Computed values

| formula | symmetry | method | remark | total energy with respect to the Pna21-ordered phase [meV per atom] |
|---|---|---|---|---|
| silver indium telluride AgInTe2 | #29 | B1WC | doubtful: it includes the strain energy of another functional's geometry | 63.73 |
| ordered Cd0.5Hg0.5S | #8 | DFT-PBEsol | - | -0.528 |
| BeSiN2 | #31 | PET-MAD-S 1.6 (machine-learned potential) | - | 137.3 |